compound & symmetry & method & result & measured \\
\hline
Na2ZrBr6 & #148 & r²SCAN+rVV10 & V/N 30 Å^3/atom & - \\
parawollastonite (monocalcium silicate) & #14 & r²SCAN & density 2.91 g cm⁻³; energy above the convex hull of competing phases -28 meV/atom; cohesive energy Ec 6.33 eV/atom & density 2.9 g/cm³ (wollastonite 2M, X-ray density) \\